Simulation summary

At the r2SCAN+rVV10 level, the (010) facet of BaYAuTeSe2 (Cmcm, orthorhombic) (terminated by Ba over 2 Se) shows a surface energy of 0.58 J/m². At the r2SCAN+rVV10 with HSE06 band edges level, the point defect Te_i in Mg3ZnTe4 (P-43m, cubic) (in the growth environment that most promotes this defect) shows a formation energy (E_F = E_g/2) of 1.67 eV. According to r2SCAN+rVV10 with HSE06 band edges, O on S's site in HfS2 (R-3m) (site 6c at 0 0 0.21, in the growth that favours it most) has a formation energy (E_F = E_g/2) of 0.56 eV. At the r2SCAN with HSE06 band edges level, interstitial Mg in Mg3TeO6 (R3) (remark: further charges may be stable) shows a FWHM at 300 K of the luminescence from hole capture by a centre of charge 0 of 0.71 eV. At the r2SCAN level, the (1110) surface of Be5Te3Se2 (I-4m2) (ending in Be5Te3Se2 over Be5Te3Se2) shows a surface energy of 0.43 J/m². According to HSE06, O vacancy in Ca3WO6 (P21/c) (site 4e at 0.17 0.18 0.45) (remark: further charges may be stable) has a zero-phonon line for hole capture in charge state +1 of 3.89 eV, a reorganization energy for hole capture by the q = +1 defect of 1.57 eV, an average vibrational quantum for hole capture by a center of charge +1 of 48 meV, a lower-bound Huang-Rhys factor for capture of a hole by the defect with charge +1 of 32.5, a classical activation energy for non-radiative capture of a hole by the defect with charge +1 of 0.85 eV and an emission peak energy for radiative hole capture in charge state +1 of 2.31 eV. According to r2SCAN+rVV10 with HSE06 band edges, the point defect V_H in C6H7N3O3 (P212121, orthorhombic) (lattice site 4a (0.05 0.38 0.37), host decomposition products as atomic reservoirs) has a formation energy (E_F = E_g/2) of 1.33 eV. According to r2SCAN with HSE06 band edges, the point defect V_O in Hf3GeO8 (I-42m, tetragonal) (Wyckoff position 8i (0.21, 0.21, 0.41)) has a FWHM at 300 K of the luminescence from hole capture by a centre of charge +1 of 0.86 eV.